Formula & Case & Functional & Remark & Result \\
\hline
low-cristobalite SiO2(101) covered with NH2 at an areal density of 4.9 nm⁻² & surface N atom (bonded to 3 H and Si; donating an H bond to Cl, donating an H bond to N; level with the adsorbate-free surface's top heavy atom) beside reacted HCl (split into Cl (with no bond to the surface) and H (on N)), adsorption density 0.61 nm⁻² & r2SCAN+rVV10 & one of several forms of this termination; the surface is metastable, as it has a lower form; other products may be lower & d_min(N–H) 1.02 angstrom; longest N-H bond distance 1.10 angstrom; bond length d(N-Si) 1.79 angstrom; d(H···N) of the donated H-bond 2.21 angstrom; d(H···Cl) of the donated H-bond 1.83 angstrom \\
hydroxylated α-Al2O3(0001), with 5.1 terminal OH and 5.1 bridging OH per nm² & N atom (in NH4, which has no bond to the surface; bonded to 4 H; donating 5 H bonds to O) of reacted NH3 (turned into NH4 (with H from the slab, with no bond to the surface)), coverage 0.73 per nm² & r2SCAN+rVV10 & other products may be lower & d_min(N–H) 1.03 angstrom; longest N-H bond distance 1.04 angstrom; r(H···O) of the shortest donated H-bond 1.76 angstrom; height above the topmost non-hydrogen atom of the adsorbate-free surface 0.3 angstrom \\